Calculated properties

When tetragonal B4C3Fe4Y3 in #139 is calculated with PBEsol, the elastic stiffness coefficient c13 is 95.27 GPa, the elastic stiffness coefficient c33 is 333.7 GPa, the elastic stiffness coefficient c44 is 73.51 GPa, the largest atomic spin magnetic moment is 1.680 μB and the Poisson's ratio (Voigt–Reuss–Hill average) is 0.286.
When a neutral As interstitial in tetragonal As2Cu4Sr in #136 (relative to the pure elements, supercell of 28 atoms) is calculated with HSE06 (remark: doubtful: it includes the strain energy of another functional's geometry), the energy of formation is 2.8 eV.